formula & case & method & remark & result \\
\hline
amorphous phase of In-Ga-Zn-O with 2:3:1 cation stoichiometry & O atom (bonded to 3 In, 1 Ga and 1 Zn; to 1 In, 1 Ga and 1 Zn without the defect; 2.62 Å from the defect) at an O vacancy with one H 4.2 Å away (charge -1; as H on metal; the missing O was bonded to 2 In and 2 Ga; the metals nearest to the vacant site are In at 1.6 Å, Zn at 1.8 Å, Ga at 1.9 Å, Ga at 3.1 Å and Ga at 3.6 Å) & r2SCAN & not checked against measurements; a learned potential made the glass; it may ionize in a larger cell; metals trap two of the electrons, and in HSE06 such forms are almost never as stable as charge +1; without the cell's charged background, about 0.2 eV higher per unit of positive charge; with the core hole its sign may differ & initial-state O 1s binding-energy shift (relative to its element's mean in the defect-free film) -0.71 eV; initial-state O 1s binding-energy shift (relative to the same atom without the defect) 0.02 eV \\
hydroxylated monoclinic HfO₂(1̄11), with 2.3 terminal OH and 2.3 bridging OH per nm² & reaction O-H* + BCl3 → O-BCl2* + HCl (first ligand exchange), 1.31 nm² supercell & HSE06-D3(BJ)//r2SCAN+rVV10 & r2SCAN+rVV10 missed its lab check on barriers; a higher saddle may lie on the way; the saddle may be that of another motion & transition-state energy (relative to the separated reactants) -1.63 eV; reverse barrier (from an intermediate) 0.36 eV \\
acetic acid adsorbed on bare anatase TiO2(001) & adsorbed as the whole molecule, 0.78 per square nanometre & r2SCAN+rVV10 & the real surface's reconstruction is left out; the surface is metastable, as it has a lower form; at best metastable, as a reacted form is lower in r2SCAN+rVV10; a bond of the surface opens & shortest bond from adsorbate O to surface Ti 1.79 Å; shortest bond from adsorbate C to surface O 1.41 Å; shortest hydrogen bond (O-H···O, from the adsorbate's H to the acceptor) 1.85 Å; largest change in C-O bond length on adsorption 0.196 Å; largest change in C-C bond length on adsorption 0.016 Å; largest change in O-H bond length on adsorption 0.012 Å \\
reactant complex of the gas-phase protolysis NbH3Cp2 + HCOOH → NbH3(HCOO)Cp + CpH & multiplicity = 1 & ωB97X-D3(BJ) & - & Nb-C distance (bond that the reaction breaks) 2.37 Å; Nb-C Mayer bond order (bond that the reaction breaks) 2.08; H-O distance (bond that the reaction breaks) 1.00 Å; H-O Mayer bond order (bond that the reaction breaks) 0.86; Nb-O distance (bond that the reaction forms) 3.95 Å; Nb-O Mayer bond order (bond that the reaction forms) 0.00 \\